Simulation summary

orthorhombic Nd₃Ti₄O₁₂ (space group Pnma) by r²SCAN+U → first-neighbor distance r(Ti–O) 1.83 Å, first-neighbor distance r(Nd–O) 2.35 Å
orthorhombic FeRhIrPt (space group Pmmm) by hybrid DFT (HSE06) → calculated band-gap energy 0.0 eV
monoclinic CaAuScSe₃ (space group P2₁/m) by DFT (r2SCAN) → density of states at the Fermi level with spin-orbit coupling 0.03 per eV per atom
C2H12MoN6O4 (space group P21/m) by r²SCAN+rVV10 → EFG Vzz (Mo) -2.45 ×10²¹ V/m², electric field gradient asymmetry η at the molybdenum nucleus 0.50, Mo quadrupolar coupling constant CQ (absolute value) 1.30 MHz, highest Mo NQR frequency 0.375 MHz